Simulation summary

Within HSE06 + SOC, holes in Bi2Te2S (space group P21/m) is found to have a thermopower at 900 K for a doping level of 1e+18 cm⁻³ of -174 μV K⁻¹, a thermopower at 900 K for a doping level of 1e+19 cm⁻³ of -164 μV K⁻¹, a thermopower at 900 K for a doping level of 1e+20 cm⁻³ of -2 μV K⁻¹ and a thermopower at 900 K for a doping level of 1e+21 cm⁻³ of 127 μV K⁻¹.
Ba$_4$PtTi$_2$O$_{10}$ (space group Cmce) was studied in r²SCAN, where its highest LO frequency of the IR-active modes equals 806 cm^-1.
Ca$_2$YSbO$_6$ (space group R3) was studied in r²SCAN (remark: without LO-TO splitting), where its ω$_{max}$(Γ) equals 725 cm^-1.
Within r²SCAN + SOC, holes in Rb3PtH5 (space group P4/mbm) is found to have a thermopower at 600 K for a doping level of 1e+18 cm⁻³ of 603 μV K⁻¹, a thermopower at 600 K for a doping level of 1e+19 cm⁻³ of 405 μV K⁻¹, a thermopower at 600 K for a doping level of 1e+20 cm⁻³ of 214 μV K⁻¹ and a thermopower at 600 K for a doping level of 1e+21 cm⁻³ of 62 μV K⁻¹.
P-type carriers in Ba$_2$Sr(AsO$_4$)$_2$ (space group R-3m) was studied in HSE06 + SOC, where its thermopower at 600 K for a doping level of 1e+18 cm⁻³ equals 792 μV K⁻¹, its thermopower at 600 K for a doping level of 1e+19 cm⁻³ equals 594 μV K⁻¹, its thermopower at 600 K for a doping level of 1e+20 cm⁻³ equals 396 μV K⁻¹ and its thermopower at 600 K for a doping level of 1e+21 cm⁻³ equals 203 μV K⁻¹.
ZnGaON (space group Pmc21) was studied in r²SCAN, where its highest linear electro-optical (Pockels) coefficient equals 4.05 pm/V, its (n³r)_max equals 46.6 pm/V and its largest electro-optic n³r normalised to the permittivity along the field equals 4.33 pm/V.
Sr3BiN (space group Pm-3m) (at 600 K) was studied in r²SCAN+rVV10, where its cubic-to-harmonic force ratio in percent at classical thermal displacements equals 21, its percentage share of four-phonon interactions in the scattering of heat-conducting phonons equals 22 and its wave-like tunneling share of κ$_L$ in percent equals 15.
Within r²SCAN, LaInOSe2 (space group P4/nmm) (remark: has imaginary modes) is found to have an optical dielectric constant of 7.60, an index of refraction (n) of 2.76, a Δn of 0.053, a reflectance in the transparent region below the gap of 0.219, an α$_{el}$ of 18.9 Å³ per formula unit and a highest LO frequency of the IR-active modes of 520 cm^-1.